DFT results

α-cristobalite SiO2(101) with 4.9 Q3 silanols (single Si-OH) per nm², reaction O-H* + V(NEtMe)4 → O-V(NEtMe)3* + HNEtMe (first ligand exchange), 1.63 nm² slab cell | r2SCAN+rVV10 | zero-point correction to the adsorption energy before reaction 0.01 eV